Calculations on the point defect Fe$_\text{i}$ in monoclinic HfO$_2$ (+2 charge state with 2 unpaired e⁻) with DFT (PBEsol) (remark: sensitive to a small gap between the defect's levels) yield a k$_{stretch}$(Fe–O) for the 4 nearest O atoms of 11.0 eV/Å² and a k$_{stretch}$(Fe–Hf) for the 2 nearest Hf atoms of 7.1 eV/Å².
With DFT (PBEsol), we obtain for interstitial Fe in wurtzite ZnO (P63mc) (charge +2, 4 unpaired electrons) (remark: sensitive to a small gap between the defect's levels) a spring constant for stretching between iron and the closest oxygen atom of 12.8 eV/Å², a k$_{stretch}$(Fe–O) for the 2nd–3rd closest O atoms to Fe of 0.8 eV/Å², a bond-stretching force constant k between Fe and its 4th through 5th closest O atoms of 1.1 eV/Å², a spring constant for stretching between iron and the closest zinc atom of 5.5 eV/Å² and a k$_{stretch}$(Fe–Zn) for the 2nd–3rd closest Zn atoms to Fe of 3.7 eV/Å².